Computed values

crystal; symmetry; theory; remark; result
sodium lead chloride (Na3PbCl6); R-3; r2SCAN+rVV10; -; "average Bader volume per Na atom 9.7 Å3; average Bader volume per Pb atom 20.5 Å3; average Bader volume per Cl atom 35.1 Å3"
Ge2MoO6; C2/c; r2SCAN+U; -; "mean Bader effective charge QB of Ge 2.56 e; mean Bader effective charge QB of Mo 2.43 e; mean Bader effective charge QB of O -1.26 e"
Y2(CN2)NBr; Cmmm; r2SCAN shifted to the HSE06 gap; -; "refractive index n (λ → ∞) 2.18; electronic contribution to the dielectric constant 4.76; n at 589 nm 2.25; birefringence Δn at long wavelengths 0.141; Δn at 589 nm 0.155; Abbe number 22"
Sr-Pd-In-Sn compound Sr2Pd4In3Sn; P-4m2; r2SCAN; -; "closest Pd–In contact distance 2.66 Å; closest Pd–Sn contact distance 2.71 Å; closest Sr–Pd contact distance 3.44 Å"
La2SbTe; P4/mmm; r2SCAN+rVV10; -; "closest La–Sb contact distance 3.24 Å; closest La–Te contact distance 3.24 Å"
Sr-Pd-Sn compound Sr4Pd4Sn3; C2/c; r2SCAN; -; density of states at the Fermi energy 0.42 per eV per atom
Ta-Nb-Pd compound Ta4Nb5Pd; P4/mmm; r2SCAN; -; computed band gap 0.00 eV
Sc-Co-Zn compound Sc5CoZn4; P4/mmm; r2SCAN; -; "R at λ = 450 nm 46 %; R at λ = 550 nm 44 %; R at λ = 633 nm 46 %; R at λ = 650 nm 46 %"
lead copper plutonium sulfide (PbCuPuS3); P21/m; r2SCAN; -; conduction-band effective mass 3.00 m_0
Ba2MgIn3; Cm; r2SCAN; -; density of states at the Fermi energy 0.46 per eV per atom
Ba-Ga-Bi compound Ba3GaBi; C2/m; r2SCAN+rVV10; -; elastic modulus c46 -4.1 GPa
lead chromate; Pnma; r2SCAN; -; "average Bader volume per Pb atom 21.1 Å3; average Bader volume per Cr atom 7.0 Å3; average Bader volume per O atom 15.0 Å3"
thulium silver selenide (TmAgSe2); P212121; HSE06; 4f levels left out; computed band gap 2.05 eV
Zr-Rh-Sn compound Zr2Rh5Sn; Pbam; r2SCAN; -; average imaginary part of the interband relative permittivity (800–2500 nm) 25
CaPbGeO5; C2/c; r2SCAN; -; valence-band separation Ev1 − Ev2 0.16 eV
Sr2Zn(OH)6; P21/c; r2SCAN; -; "elastic modulus c44 43.9 GPa; elastic modulus c55 35.1 GPa; elastic modulus c66 34.2 GPa; elastic modulus c15 -4.4 GPa; elastic modulus c25 -6.9 GPa; elastic modulus c35 0.5 GPa"